First-principles data

Within DD-r2SCANH, Cs2BaCaZnSe4 in Cm (+3% biaxial strain in the (010) plane) is found to have a calculated minimum vertical band gap of 3.424 eV.